Relaxed structures from a DFT study of the As vacancy at the Ga core of the Frank partial of vacancy type in GaAs (F-43m)

They can include metastable forms and reference structures, such as a clean host or a free molecule. Learned potentials proposed many of the starting structures, and made any amorphous part.

The defect in the dipole's cell (As307Ga308, charge -1), relaxed in r2SCAN:
615
Lattice="21.3215 -21.2769 -1.8854 20.0624 21.2769 1.9412 0 0 16.0337" pbc="T T T"
Ga 26.278 -11.02 0.032
As 26.267 -8.561 0.04
Ga 28.505 -7.57 0.022
As 33.002 -7.322 -0.031
Ga 7.86 -6.65 0.044
Ga 35.252 -6.187 0.029
As 7.91 -4.176 0.031
Ga 30.626 -4.141 0.05
As 35.305 -3.669 0.013
Ga 10.27 -3.618 -0.032
Ga 3.358 -2.956 0.031
As 3.508 -0.468 0.043
As 19.119 -18.332 0.096
Ga 21.5 -17.57 0.097
As 21.584 -15.107 0.074
Ga 23.939 -14.325 0.061
Ga 16.931 -14.108 0.077
As 23.961 -11.862 0.051
As 16.986 -11.639 0.07
Ga 19.332 -10.944 0.065
Ga 12.419 -10.41 0.078
As 19.363 -8.493 0.062
As 12.434 -7.953 0.089
Ga 21.685 -7.743 0.054
Ga 14.8 -7.386 0.059
As 21.697 -5.299 0.053
As 28.429 -5.141 0.077
As 14.833 -4.953 0.06
Ga 23.996 -4.515 0.051
Ga 17.177 -4.318 0.064
Ga 37.659 -2.835 0.065
As 24.151 -2.091 0.053
As 17.235 -1.898 0.083
Ga 26.47 -1.258 0.082
Ga 19.555 -1.169 0.057
Ga 12.691 -0.584 0.092
As 37.758 -0.339 0.054
Ga 14.944 2.137 0.212
As 12.589 1.75 0.866
Ga 9.466 7.609 1.778
Ga 31.853 0.844 1.931
As 7.359 6.205 1.935
As 14.085 7.688 1.918
As 9.523 10.076 1.864
As 16.302 11.047 1.947
Ga 11.651 11.439 1.881
Ga 27.458 -14.275 2.033
As 27.468 -11.772 2.039
Ga 29.678 -10.596 2.009
As 29.75 -8.131 2.03
Ga 31.879 -6.735 2.043
As 4.508 -3.841 2.032
Ga 6.894 -3.167 2.034
Ga 34.101 -2.901 2.022
Ga 22.982 -1.257 2.037
As 7.177 -0.65 2.023
As 34.116 -0.303 2.023
Ga 4.82 0.323 2.021
As 22.992 1.173 2.04
Ga 25.317 1.923 2.03
As 4.971 2.828 2.01
As 32.139 3.381 1.987
Ga 7.375 3.622 2.016
Ga 34.516 4.007 2.023
As 25.31 4.335 2.018
As 18.533 4.532 2.039
Ga 27.669 4.865 1.998
Ga 20.827 5.301 2.019
As 34.635 6.501 2.016
As 27.73 7.312 1.996
As 20.844 7.742 1.989
Ga 30.099 7.847 2.014
Ga 23.164 8.468 1.991
Ga 16.336 8.605 1.96
As 30.116 10.307 2.002
As 23.186 10.914 1.979
Ga 25.53 11.582 1.984
Ga 18.611 11.876 1.962
As 25.56 14.035 1.976
As 18.635 14.332 1.953
Ga 20.977 15.107 1.965
As 21.052 17.568 1.959
As 22.687 -18.401 2.105
Ga 17.934 -17.489 2.094
As 25.118 -15.137 2.067
As 18.055 -15.011 2.081
Ga 20.414 -14.274 2.077
As 20.465 -11.812 2.068
As 13.531 -11.349 2.071
Ga 22.799 -11.04 2.058
Ga 15.881 -10.721 2.073
As 22.816 -8.585 2.058
As 15.904 -8.269 2.073
Ga 25.122 -7.761 2.051
As 8.95 -7.579 2.057
Ga 18.249 -7.618 2.067
Ga 11.297 -6.968 2.064
As 25.106 -5.318 2.06
As 18.273 -5.181 2.069
As 11.313 -4.482 2.068
Ga 20.587 -4.447 2.057
Ga 27.345 -4.361 2.12
As 31.881 -4.196 2.1
Ga 13.719 -4.107 2.065
As 20.669 -2.012 2.054
As 27.643 -1.966 2.146
As 13.69 -1.71 2.071
Ga 16.066 -1.062 2.071
Ga 38.977 0.464 2.056
As 16.246 1.331 2.087
Ga 18.518 2.101 2.054
Ga 13.987 5.292 2.124
As 11.562 4.776 2.536
As 12.736 1.515 3.383
As 10.842 6.92 3.655
Ga 29.474 -1.695 3.937
Ga 12.882 8.335 3.888
As 12.864 10.777 3.893
Ga 15.118 11.808 3.941
As 15.128 14.284 3.921
Ga 26.265 -11.033 4.046
As 26.267 -8.577 4.05
As 12.432 -7.946 4.044
Ga 28.502 -7.585 4.036
As 33.069 -7.438 4.035
As 35.288 -3.72 4.045
Ga 3.361 -2.962 4.03
Ga 19.527 -1.159 4.042
As 3.513 -0.475 4.001
Ga 1.177 0.401 3.998
As 30.538 0.466 4.007
Ga 35.366 0.515 4.039
Ga 21.856 2.016 4.04
Ga 15.034 2.131 4.024
As 8.553 2.623 4.044
As 35.616 3.044 4.031
Ga 3.752 3.661 3.997
As 28.726 4.07 4.045
Ga 31.117 4.41 4.017
As 21.912 4.451 4.031
Ga 24.226 5.177 4.034
Ga 17.43 5.359 4.043
As 31.204 6.886 4.01
Ga 33.559 7.464 4.02
As 24.27 7.609 3.998
As 17.434 7.793 3.984
Ga 26.616 8.241 3.98
Ga 19.736 8.588 3.995
As 26.641 10.682 3.984
As 19.746 11.038 3.973
Ga 29.011 11.233 4.004
Ga 22.076 11.791 3.981
As 22.119 14.25 3.972
Ga 24.474 14.958 3.982
Ga 17.459 15.142 3.951
As 17.521 17.609 3.953
Ga 19.885 18.404 3.962
As 19.99 20.882 3.953
As 19.108 -18.341 4.102
Ga 21.493 -17.579 4.107
As 21.576 -15.115 4.084
Ga 23.931 -14.336 4.074
Ga 16.929 -14.113 4.082
As 23.951 -11.872 4.063
As 16.984 -11.647 4.075
Ga 19.328 -10.951 4.073
Ga 12.422 -10.404 4.06
As 19.354 -8.502 4.07
Ga 21.675 -7.755 4.063
Ga 14.794 -7.372 4.083
Ga 7.852 -6.643 4.059
Ga 35.277 -6.24 4.051
As 21.672 -5.314 4.065
As 28.499 -5.199 4.063
As 14.818 -4.933 4.091
Ga 23.966 -4.537 4.063
Ga 17.165 -4.317 4.072
As 7.896 -4.167 4.063
Ga 30.523 -3.834 4.099
Ga 37.648 -2.842 4.062
As 24.015 -2.11 4.077
As 17.215 -1.896 4.059
Ga 26.287 -1.289 4.06
Ga 12.699 -0.773 4.132
As 37.723 -0.346 4.053
Ga 8.249 0.118 4.147
As 26.371 1.105 4.058
As 19.55 1.272 4.086
As 15.163 4.527 4.083
Ga 10.262 -3.641 4.175
Ga 11.024 3.114 4.248
As 10.347 -1.22 4.815
Ga 28.601 1.769 4.793
Ga 9.556 7.349 5.783
As 9.595 9.898 5.824
As 7.349 6.159 5.899
As 13.978 7.567 5.927
Ga 11.677 11.344 5.917
Ga 27.492 -14.301 6.046
As 27.485 -11.797 6.035
Ga 29.715 -10.661 5.956
As 29.776 -8.191 6.002
Ga 31.886 -6.761 6.036
Ga 27.388 -4.359 6.045
As 31.906 -4.262 6.047
As 4.473 -3.857 6.042
As 27.703 -1.94 6.044
As 34.133 -0.339 6.049
Ga 4.673 0.343 6.03
Ga 31.916 0.833 6.039
As 22.922 1.171 6.049
Ga 25.211 1.902 6.037
As 4.956 2.828 5.999
As 32.147 3.374 6.03
Ga 7.378 3.61 6.018
Ga 34.515 4.003 6.035
As 25.331 4.33 6.027
Ga 27.668 5.026 6.025
Ga 20.811 5.291 6.041
As 34.637 6.495 6.026
As 27.709 7.426 6.012
As 20.854 7.735 5.998
Ga 30.107 7.837 6.015
Ga 16.243 8.538 5.975
Ga 23.171 8.47 6.003
As 30.125 10.302 6.007
As 23.186 10.913 5.99
As 16.27 11.002 5.953
Ga 25.533 11.563 5.996
Ga 18.586 11.851 5.972
As 25.559 14.022 5.99
As 18.62 14.313 5.959
Ga 20.967 15.095 5.971
As 21.052 17.559 5.965
As 22.697 -18.401 6.112
Ga 17.931 -17.489 6.102
As 25.136 -15.141 6.074
As 18.052 -15.01 6.089
Ga 20.411 -14.273 6.086
As 20.464 -11.811 6.077
As 13.519 -11.331 6.077
Ga 22.798 -11.037 6.066
Ga 15.877 -10.737 6.079
As 22.821 -8.581 6.063
As 15.899 -8.291 6.076
Ga 25.129 -7.751 6.051
As 8.965 -7.586 6.059
Ga 18.24 -7.628 6.074
Ga 11.347 -7.096 6.076
As 25.128 -5.306 6.053
As 18.254 -5.193 6.076
As 11.4 -4.666 6.083
Ga 20.563 -4.456 6.064
Ga 13.732 -4.005 6.099
Ga 6.836 -3.168 6.064
Ga 34.084 -2.936 6.054
As 20.586 -2.022 6.065
As 13.843 -1.558 6.141
Ga 22.882 -1.255 6.052
Ga 16.189 -1.018 6.087
As 6.927 -0.634 6.083
Ga 38.968 0.455 6.059
As 16.045 1.388 6.133
Ga 18.383 2.118 6.079
As 18.503 4.546 6.07
Ga 13.889 5.113 6.066
As 12.105 3.463 6.381
As 10.377 -1.185 7.343
Ga 28.6 1.771 7.275
As 10.7 6.889 7.844
Ga 12.822 8.235 7.934
As 12.862 10.697 7.933
Ga 26.279 -11.032 8.042
As 26.278 -8.579 8.044
Ga 28.528 -7.617 8.013
As 28.514 -5.22 8.01
Ga 23.962 -4.534 8.041
As 7.911 -4.176 8.048
Ga 30.525 -3.837 7.997
Ga 10.272 -3.618 7.985
Ga 3.36 -2.958 8.045
As 24.011 -2.107 8.027
Ga 26.281 -1.282 8.02
Ga 8.334 0.213 7.963
Ga 1.174 0.402 8.033
As 26.371 1.111 8.017
As 8.588 2.832 8.046
As 35.615 3.041 8.04
Ga 3.771 3.659 8.003
As 28.725 4.075 8.01
As 21.92 4.449 8.044
Ga 31.117 4.411 8.04
Ga 24.232 5.176 8.022
As 31.203 6.887 8.026
Ga 33.554 7.476 8.024
As 24.269 7.608 8.016
As 17.436 7.797 7.981
Ga 26.615 8.239 8.04
Ga 19.738 8.586 7.992
As 26.638 10.679 8.015
As 19.741 11.035 7.98
Ga 29.006 11.23 8.006
Ga 15.106 11.778 7.956
Ga 22.071 11.786 7.991
As 22.106 14.242 7.981
As 15.136 14.261 7.951
Ga 24.458 14.946 7.988
Ga 17.461 15.136 7.963
As 17.512 17.607 7.955
Ga 19.885 18.406 7.965
As 20.006 20.885 7.956
As 19.118 -18.333 8.103
Ga 21.499 -17.572 8.107
As 21.583 -15.109 8.087
Ga 23.938 -14.329 8.074
Ga 16.928 -14.111 8.093
As 23.961 -11.868 8.065
As 16.982 -11.644 8.086
Ga 19.327 -10.95 8.08
Ga 12.418 -10.412 8.093
As 19.353 -8.501 8.077
As 12.431 -7.954 8.105
Ga 21.673 -7.753 8.064
Ga 14.797 -7.388 8.075
As 33.064 -7.426 8.052
Ga 7.86 -6.65 8.059
Ga 35.275 -6.239 8.072
As 21.669 -5.312 8.063
As 14.827 -4.955 8.078
Ga 17.17 -4.319 8.085
As 35.287 -3.72 8.071
Ga 37.649 -2.843 8.073
As 17.216 -1.899 8.111
Ga 29.472 -1.697 8.134
Ga 19.528 -1.164 8.095
Ga 12.694 -0.585 8.113
As 3.507 -0.47 8.057
As 37.724 -0.348 8.066
As 30.534 0.465 8.066
Ga 35.367 0.512 8.059
As 19.557 1.267 8.056
Ga 21.861 2.014 8.062
As 15.097 4.553 8.117
Ga 17.382 5.364 8.079
Ga 14.943 2.144 8.233
Ga 10.73 4.378 8.164
As 12.589 1.75 8.888
Ga 9.468 7.59 9.807
Ga 27.347 -4.362 9.945
As 27.64 -1.966 9.925
As 9.527 10.049 9.898
Ga 11.675 11.365 9.933
Ga 29.676 -10.594 10.036
As 29.749 -8.13 10.048
Ga 25.124 -7.76 10.042
Ga 31.88 -6.736 10.05
As 25.107 -5.317 10.037
As 31.882 -4.197 9.999
As 4.508 -3.839 10.049
As 7.177 -0.65 10.039
Ga 4.82 0.322 10.037
Ga 25.318 1.923 10.048
As 4.971 2.826 10.026
Ga 7.375 3.618 10.033
Ga 34.515 4.005 10.041
As 25.31 4.335 10.042
Ga 20.826 5.302 10.046
As 7.358 6.196 9.956
As 34.633 6.498 10.027
As 27.73 7.312 10.03
As 14.076 7.698 9.95
As 20.842 7.743 10.01
Ga 30.099 7.846 10.019
Ga 23.162 8.468 10.017
Ga 16.33 8.606 9.982
As 30.115 10.306 10.012
As 23.185 10.914 10
As 16.295 11.049 9.973
Ga 25.529 11.582 10.009
Ga 18.607 11.874 9.982
As 25.56 14.035 9.996
As 18.63 14.329 9.975
Ga 20.974 15.104 9.984
As 21.053 17.565 9.973
As 22.686 -18.398 10.118
Ga 17.957 -17.471 10.106
As 25.118 -15.137 10.083
As 18.067 -14.996 10.096
Ga 20.424 -14.266 10.092
Ga 27.457 -14.274 10.052
As 20.47 -11.805 10.083
As 27.468 -11.772 10.056
As 13.537 -11.34 10.086
Ga 22.804 -11.036 10.07
Ga 15.887 -10.714 10.089
As 22.818 -8.582 10.064
As 15.907 -8.263 10.09
As 8.95 -7.579 10.071
Ga 18.252 -7.615 10.083
Ga 11.297 -6.969 10.081
As 18.275 -5.178 10.088
As 11.313 -4.483 10.087
Ga 20.589 -4.445 10.076
Ga 13.719 -4.108 10.085
Ga 6.894 -3.168 10.05
Ga 34.101 -2.901 10.09
As 20.668 -2.011 10.082
As 13.691 -1.711 10.095
Ga 22.981 -1.255 10.07
Ga 16.067 -1.06 10.104
As 34.116 -0.303 10.075
Ga 38.976 0.463 10.064
Ga 31.852 0.842 10.141
As 22.993 1.174 10.062
As 16.245 1.334 10.109
Ga 18.517 2.102 10.083
As 32.138 3.379 10.073
As 18.531 4.534 10.061
Ga 27.669 4.865 10.058
Ga 13.986 5.3 10.148
As 11.564 4.772 10.56
As 12.735 1.514 11.403
As 10.843 6.915 11.686
Ga 12.88 8.332 11.937
Ga 28.481 -7.535 12.029
As 28.42 -5.114 11.998
Ga 30.622 -4.131 12.044
Ga 3.359 -2.959 12.045
Ga 26.471 -1.265 11.997
As 3.513 -0.473 12.016
Ga 1.177 0.404 12.011
Ga 15.032 2.133 12.045
As 35.646 3.081 12.04
Ga 3.751 3.662 12.012
Ga 31.134 4.474 12.048
As 31.205 6.93 12.028
Ga 33.569 7.475 12.033
As 24.275 7.6 12.02
As 17.433 7.795 12.004
Ga 26.622 8.231 12.014
Ga 19.734 8.59 12.015
As 26.642 10.675 12.008
As 12.864 10.774 11.965
As 19.745 11.04 11.992
Ga 29.01 11.234 12.016
Ga 15.118 11.807 11.977
Ga 22.075 11.793 12.001
As 15.126 14.283 11.981
As 22.118 14.251 11.99
Ga 24.473 14.961 12
Ga 17.457 15.142 11.978
As 17.52 17.609 11.961
Ga 19.884 18.404 11.97
As 19.989 20.882 11.961
As 19.119 -18.328 12.119
Ga 21.501 -17.572 12.123
As 21.582 -15.108 12.101
Ga 23.936 -14.328 12.09
Ga 16.954 -14.085 12.099
As 23.954 -11.863 12.078
As 17 -11.623 12.092
Ga 26.266 -11.018 12.057
Ga 19.343 -10.934 12.088
Ga 12.424 -10.402 12.077
As 26.259 -8.557 12.053
As 19.37 -8.486 12.085
As 12.435 -7.944 12.062
Ga 21.692 -7.74 12.073
Ga 14.798 -7.368 12.101
As 33.007 -7.337 12.119
Ga 7.853 -6.644 12.076
Ga 35.252 -6.189 12.095
As 21.702 -5.297 12.075
As 14.824 -4.929 12.111
Ga 24.001 -4.515 12.053
Ga 17.173 -4.315 12.094
As 7.895 -4.168 12.08
As 35.303 -3.67 12.105
Ga 37.658 -2.834 12.071
As 24.151 -2.092 12.05
As 17.235 -1.894 12.086
Ga 19.555 -1.163 12.081
As 37.755 -0.337 12.066
Ga 35.426 0.564 12.054
As 26.436 1.117 12.053
As 19.561 1.269 12.11
Ga 21.871 2.008 12.069
As 8.551 2.623 12.063
As 28.775 3.987 12.06
As 21.917 4.445 12.055
As 15.161 4.528 12.105
Ga 24.233 5.165 12.062
Ga 17.428 5.361 12.063
Ga 10.261 -3.642 12.193
Ga 12.696 -0.775 12.152
Ga 8.246 0.118 12.165
As 30.619 0.187 12.224
Ga 11.021 3.11 12.268
As 10.345 -1.221 12.832
Ga 28.703 1.656 12.814
Ga 9.55 7.367 13.809
As 7.346 6.167 13.919
As 9.588 9.926 13.859
Ga 29.688 -10.616 13.974
As 29.724 -8.123 14.021
Ga 30.105 -1.656 14.049
Ga 4.67 0.345 14.047
As 4.954 2.831 14.017
As 32.202 3.505 14.049
Ga 7.375 3.615 14.036
As 25.354 4.3 14.044
Ga 27.706 4.948 14.042
As 34.666 6.536 14.043
As 27.721 7.369 14.029
As 13.985 7.56 13.959
As 20.856 7.733 14.014
Ga 30.101 7.859 14.032
Ga 16.247 8.539 13.998
Ga 23.173 8.467 14.019
As 30.122 10.317 14.024
As 23.188 10.912 14.006
As 16.276 11.002 13.98
Ga 11.652 11.413 13.968
Ga 25.534 11.566 14.013
Ga 18.589 11.854 13.992
As 25.559 14.024 14.007
As 18.624 14.317 13.982
Ga 20.969 15.099 13.989
As 21.05 17.563 13.979
As 22.697 -18.397 14.133
Ga 17.956 -17.469 14.125
As 25.135 -15.135 14.092
As 18.066 -14.993 14.108
Ga 20.421 -14.263 14.104
Ga 27.488 -14.29 14.064
As 20.47 -11.802 14.094
As 27.474 -11.78 14.052
As 13.528 -11.319 14.096
Ga 22.802 -11.032 14.084
Ga 15.887 -10.725 14.097
As 22.82 -8.578 14.08
As 15.912 -8.279 14.094
Ga 25.125 -7.757 14.067
As 8.964 -7.585 14.078
Ga 18.255 -7.617 14.091
Ga 11.347 -7.096 14.093
Ga 31.7 -6.514 14.051
As 25.114 -5.315 14.069
As 18.279 -5.182 14.093
As 11.4 -4.665 14.1
Ga 20.594 -4.449 14.081
Ga 27.363 -4.386 14.062
Ga 13.733 -4.004 14.116
As 4.471 -3.854 14.058
Ga 31.831 -3.681 14.065
Ga 6.834 -3.168 14.081
Ga 34.075 -2.746 14.073
As 20.68 -2.018 14.083
As 27.623 -1.986 14.058
Ga 23.014 -1.274 14.07
Ga 16.191 -1.02 14.103
As 6.924 -0.634 14.101
As 34.229 -0.196 14.068
Ga 38.99 0.467 14.076
Ga 32.029 1.023 14.061
As 22.965 1.155 14.065
As 16.048 1.385 14.149
Ga 25.264 1.865 14.053
Ga 18.386 2.116 14.095
Ga 34.572 4.055 14.053
As 18.504 4.544 14.086
Ga 13.89 5.108 14.09
Ga 20.811 5.289 14.058
As 13.843 -1.558 14.158
As 12.102 3.462 14.4
Ga 28.703 1.657 15.292
As 10.374 -1.185 15.359
As 30.613 0.181 15.889
As 10.702 6.894 15.859
Ga 8.332 0.214 15.98
Ga 3.771 3.664 16.022
As 28.774 3.992 16.029
Ga 31.135 4.478 16.044
Ga 24.239 5.164 16.027
As 31.205 6.933 16.042
Ga 33.566 7.49 16.044
As 24.273 7.599 16.026
As 17.443 7.794 15.997
Ga 12.819 8.249 15.952
Ga 26.621 8.228 16.039
Ga 19.741 8.587 16.007
As 12.86 10.718 15.951
As 26.639 10.671 16.024
As 19.746 11.036 15.996
Ga 29.005 11.232 16.027
Ga 15.106 11.793 15.973
Ga 22.074 11.789 16.005
As 22.109 14.245 15.996
As 15.132 14.276 15.968
Ga 24.46 14.95 16.004
Ga 17.46 15.147 15.98
As 17.516 17.618 15.973
Ga 19.887 18.409 15.982
As 20.018 20.887 15.973
Ga 1.175 0.405 16.054
Ga 35.429 0.563 16.08
As 26.435 1.123 16.056
As 19.568 1.263 16.065
Ga 21.876 2.006 16.065
As 8.586 2.834 16.062
As 35.648 3.079 16.066
As 21.926 4.442 16.053
As 15.102 4.543 16.132
Ga 17.383 5.362 16.094
Ga 10.725 4.382 16.177
